DFT results

According to DFT-r2SCAN, YScMgGa (F-43m) has an average Bader volume per Y atom of 19.0 Å³, an average Bader volume per Sc atom of 15.1 Å³, an average Bader volume per Mg atom of 16.9 Å³ and an average Bader volume per Ga atom of 38.1 Å³.
At the DFT-r2SCAN level, Pd$_4$Pt (I4/m) shows a Pd 4d PDOS at E$_F$ (states/eV/Pd atom) of 1.19 and a Pt 5d PDOS at E$_F$ (states/eV/Pt atom) of 1.31.
According to DFT-r2SCAN, SrIn$_2$(P$_2$O$_7$)$_2$ (C2/c) has a shear modulus of elasticity of 41.6 GPa, a modulus of elasticity of 107 GPa, a negative ratio of transverse to axial strain of 0.29, a ρ of 4.02 g/cm3, a hydrostatic bulk modulus of 82.7 GPa and a universal anisotropy of 0.56.
At the DFT-r2SCAN level, HfRh$_4$Zn$_2$Sn (P4/mmm) shows an electric field gradient V$_{zz}$ at Hf of 1.98 ×10²¹ V/m², a Hf quadrupolar asymmetry parameter η$_Q$ of 0.00, a Hf NQCC (absolute value) of 162 MHz, a highest nuclear quadrupole resonance frequency of hafnium of 34.6 MHz, an electric field gradient V$_{zz}$ at Rh of -3.60 ×10²¹ V/m² and a Rh quadrupolar asymmetry parameter η$_Q$ of 0.00.
At the r²SCAN+rVV10 level, Sr$_2$LaPaP$_4$ (P2/m) shows an electric field gradient V$_{zz}$ at La of 5.80 ×10²¹ V/m², a La quadrupolar asymmetry parameter η$_Q$ of 0.57, a La NQCC (absolute value) of 28.9 MHz and a highest nuclear quadrupole resonance frequency of lanthanum of 5.98 MHz.
According to DFT-r2SCAN, Cs$_3$V$_5$O$_{14}$ (P31m) has a shear modulus of elasticity of 21.2 GPa, a modulus of elasticity of 54.3 GPa, a negative ratio of transverse to axial strain of 0.28, a ρ of 3.80 g/cm3, a hydrostatic bulk modulus of 29.7 GPa and a universal anisotropy of 1.8.
According to DFT-r2SCAN, Sr$_2$FeNbO$_6$ (P2$_1$/c) has a Curie-Weiss temperature θ$_{CW}$ of -154 K.
According to DFT-r2SCAN, Bi2BrF5 (Immm) has a bismuth 6s occupation number per atom of 1.9, a mean energy of the filled bismuth 6s states measured from the valence band edge of -8.01 eV, a bismuth 6p occupation number per atom of 1.0, a mean energy of the filled bismuth 6p states measured from the valence band edge of -4.31 eV, a bromine 4p occupation number per atom of 5.5 and a mean energy of the filled bromine 4p states measured from the valence band edge of -0.54 eV.
At the DFT-r2SCAN level, YFeAl$_2$ (Cmcm) (remark: metallic, and in good metals electrons carry most of the heat) shows a bulk modulus divided by modulus of rigidity of 1.67, a longitudinal acoustic velocity of 5.88 km s⁻¹, a transverse sound velocity of 3.39 km s⁻¹, a mean acoustic wave velocity of 3.77 km s⁻¹, a Debye temperature (Θ$_D$) of 425 K and an amorphous limit of the lattice thermal conductivity of 1.0 W/(m·K).
According to DFT-r2SCAN, La$_3$NbO$_7$ (C222$_1$) has an average Bader charge of La of 2.15 e, an average Bader charge of Nb of 2.88 e and an average Bader charge of O of -1.33 e.
At the r²SCAN+rVV10 level, Cs3Pb2I3Cl4 (Immm) shows a cesium 5p occupation number per atom of 6.0, a mean energy of the filled cesium 5p states measured from the valence band edge of -8.04 eV, a lead 6s occupation number per atom of 2.0, a mean energy of the filled lead 6s states measured from the valence band edge of -6.86 eV, a lead 6p occupation number per atom of 1.5 and an iodine 5p occupation number per atom of 5.5.
At the r²SCAN+rVV10 level, Hg$_3$(SeO$_4$)(TeO$_3$)$_2$ (P2$_1$) shows an average Bader charge of Hg of 1.18 e, an average Bader charge of Te of 2.41 e, an average Bader charge of Se of 2.93 e and an average Bader charge of O of -1.13 e.
At the r²SCAN+rVV10 level, RbKSn$_2$Br$_6$ (R3) shows an average Bader volume per Rb atom of 31.0 Å³, an average Bader volume per K atom of 23.4 Å³, an average Bader volume per Sn atom of 25.3 Å³ and an average Bader volume per Br atom of 42.2 Å³.
According to DFT-r2SCAN, BaNiIrSi$_2$ (I-4m2) has a silicon 3p occupation number per atom of 3.1 and an occupied Si 3p band centre relative to E$_F$ of -3.55 eV.
According to r²SCAN+SOC, FrCl$_5$ (C2/m) has a spin splitting of the valence band of 0.00 meV, a valence-band spin-splitting constant of 0.00 eV Å, a conduction-band spin splitting of 0.00 meV and a spin-splitting coefficient α for conduction electrons of 0.00 eV Å.
At the DFT-r2SCAN level, NbRh$_2$Au (P4/mmm) shows an Im ε$_{inter}$ at ħω = 0.5 eV of 25, an Im ε$_{inter}$ at ħω = 0.75 eV of 30, an Im ε$_{inter}$ at ħω = 1 eV of 41, an Im ε$_{inter}$ at ħω = 1.25 eV of 41, an Im ε$_{inter}$ at ħω = 1.5 eV of 41 and an Im ε$_{inter}$ at ħω = 2 eV of 47.